DFT results

## C<sub>13</sub>H<sub>8</sub>Br<sub>2</sub>O in Ccc2
HSE results
theoretical smallest direct band-gap energy E<sub>g</sub>,dir: 3.84 eV
theoretical E<sub>g</sub>^SOC: 3.78 eV